Computed values

r2SCAN+rVV10 run on Cs3U3NpS8 [R-3m] finished: spin polarisation of current = 100 %
r2SCAN+U run on Cu2P3O9 [C2/m] finished: spin polarisation of current = -100 %
r²SCAN run on Na2U2HfS6 [C2/m] finished: spin polarisation of current = 100 %
r²SCAN run on CeYBiO2 [I4mm] finished: spin polarisation of current = -27 %
r2SCAN+U+rVV10 run on Cs3Ag2MnCl8 [P-3m1] finished: spin polarisation of current = 100 %
r2SCAN+rVV10 run on Cs2MgU2Se6 [C2/m] finished: spin polarisation of current = 100 %
r2SCAN+U run on CaEu2Cu2O6 [C2/c] finished: spin polarisation of current = 100 %
r2SCAN+U+rVV10 run on K3Mn2I8 [R-3m] finished: spin polarisation of current = 100 %